r2SCAN run on rhombohedral F6 Pb1 Zn1 (space group R-3, no. 148) finished: min. optical phonon freq. at Γ (imag. as negative) = 118.6 1/cm
DD-r²SCANH+SOC run on monoclinic Ga1 Nb1 O4 (space group C2/m, no. 12), biaxially strained by +1.5% in the (010) plane finished: calculated Eg (direct) = 6.518 eV